First-principles data

## sapphire (aluminum(III) oxide), Oᵢ–Y(Al) pair, charge -1, spin 1/2, about C1 symmetry, nucleus: O with 2 Al at 1.85 Å, 1 O at 1.86 Å and 1 Y at 2.18 Å, part of the defect, 1.86 Å from the atom with the most spin
r2SCAN on HSE06 geometries results
remark: this charge is never the stable one
oxygen-17 quadrupole coupling constant (QCC): -5.51 MHz
Voronoi spin population of the atom: 0.425 electrons

## alpha-quartz silicon(IV) oxide in P3₂21, no. 154, S(O)–As(Si) pair, charge 0, spin 1/2, about C1 symmetry, nucleus: O with 1 Si at 1.63 Å and 1 As at 1.79 Å, 4.02 Å from the atom with the most spin
r2SCAN on HSE06 geometries results
oxygen-17 quadrupole coupling constant (QCC): -6.07 MHz
Voronoi spin population of the atom: 0.185 electrons

## monoclinic hafnium(IV) oxide in P2₁/c, no. 14, Zr(Hf)–C(O) pair, charge -1, spin 1/2, on the O site with 4 Hf at a mean 2.20 Å, about C1 symmetry, nucleus: O with 4 Hf at 2.15 to 2.23 Å, 2.68 Å from the atom with the most spin
r2SCAN on HSE06 geometries results
remark: this charge is never the stable one
oxygen-17 quadrupole coupling constant (QCC): -0.68 MHz
Voronoi spin population of the atom: 0.036 electrons